DD-PBE0 on HSE06 geometries predicts that a defect pair of substitutional calcium on the aluminum site and substitutional zirconium on the aluminum site in alpha-Al2O3 (space group R-3c) (charge -1, spin 1/2, about C3 symmetry, nucleus: Al with 6 O at 1.84 to 2.01 Å, 3.53 Å from the atom with the most spin, mean of 3 alike) (remark: the isotropic part lacks core polarization) has an isotropic ²⁷Al HFCC of 3.94 MHz and an axial part b of the aluminum-27 hyperfine interaction (A∥ = A_iso + 2b) of 0.60 MHz. r2SCAN on HSE06 geometries gives a defect pair of substitutional magnesium on the aluminum site and substitutional zinc on the aluminum site in wurtzite AlN (space group P63mc) (charge -1, spin 1/2, about Cs symmetry, nucleus: Al with 4 N at 1.86 to 1.90 Å, 1.86 Å from the atom with the most spin, mean of 2 alike) (remark: the isotropic part lacks core polarization) an isotropic ²⁷Al HFCC of -23.0 MHz and an axial part b of the aluminum-27 hyperfine interaction (A∥ = A_iso + 2b) of 0.47 MHz. r2SCAN on HSE06 geometries predicts that a defect pair of substitutional aluminum on the hafnium site and substitutional yttrium on the hafnium site in ordered Hf0.5Zr0.5O2 (space group Pc) (polar orthorhombic phase, Hf and Zr in alternate (001) planes, charge -1, spin 1/2, about C1 symmetry, nucleus: Al with 6 O at 1.90 to 2.01 Å, part of the defect, 1.9 Å from the atom with the most spin) (remark: this charge is never the stable one; the isotropic part lacks core polarization) has an isotropic ²⁷Al HFCC of -27.5 MHz and an axial part b of the aluminum-27 hyperfine interaction (A∥ = A_iso + 2b) of 0.78 MHz.